crystal & symmetry & theory & theoretical E$_{gap}$ [eV] \\
\hline
FeCeSi & P4/nmm & GGA-PBEsol & 0.00 \\